Simulation summary

Compound & Space group & System & Method & Result \\
\hline
MoN (molybdenum mononitride) & P6_3/mmc, No. 194 & neutral V_Mo center (site 1 of 2), calculated in a cell of 32 atoms & LDA & density of states within about 0.4 eV of the Fermi energy 0.399 states/eV per atom \\
Pd2SiGe & Pmc21 & - & PET-OMat-S (machine-learned potential) & mean atomic volume 15.9 Å^3/atom \\